Computed values

According to r²SCAN, CaAlCrO4 (space group Pnma) has an enthalpy of formation of -3.01 eV/atom. At the r²SCAN+rVV10 level, LaCu3 (space group P21/m) shows an enthalpy of formation of -0.11 eV/atom. According to r²SCAN, monoclinic NaSrPaZrO6 (space group Pc, #7) has an enthalpy of formation of -3.42 eV/atom. At the r²SCAN level, cubic Na3Li3Nb2F12 (space group Ia-3d, #230) shows an enthalpy of formation of -3.06 eV/atom. At the r²SCAN+rVV10 level, cubic NiRhAl2 (space group Fm-3m, #225) shows an enthalpy of formation of -0.85 eV/atom. At the GGA-PBEsol level, Sc3Rh4Hg2H (space group I4/mmm) shows an enthalpy of formation of -0.63 eV/atom. At the r²SCAN level, YbNiSn (space group Pnma) shows an enthalpy of formation of -0.59 eV/atom. At the r²SCAN level, Hf3Al3C5 (space group P63/mmc) shows an enthalpy of formation of -0.71 eV/atom. According to r²SCAN+rVV10, orthorhombic Sr4SnTeSe (space group I212121, #24) has an enthalpy of formation of -1.50 eV/atom. At the HSE level, rhombohedral WMoO6 (space group R3m, #160) shows an enthalpy of formation of -1.98 eV/atom. According to r²SCAN, hexagonal MgZrRh2 (space group P63/mmc, #194) has an enthalpy of formation of -0.59 eV/atom. At the r²SCAN+rVV10 level, CdIn3As3Te (space group R3m) shows an enthalpy of formation of -0.35 eV/atom. Measurements on MgMoO4 (C2/m) find a formation enthalpy of -335.5 kcal/mol (298 K). At the r²SCAN+rVV10 level, triclinic MgMoO4 (space group P-1, #2) shows an enthalpy of formation of -2.51 eV/atom. At the r²SCAN+U+rVV10 level, trigonal Hg2NiF6 (space group P-3, #147) shows an enthalpy of formation of -1.84 eV/atom. At the r²SCAN level, tetragonal GdAg8CuHg14Ga8S32 (space group P-4, #81) shows an enthalpy of formation of -0.49 eV/atom. At the r²SCAN+rVV10 level, monoclinic Ba2SiS4 (space group P21/m, #11) shows an enthalpy of formation of -1.92 eV/atom.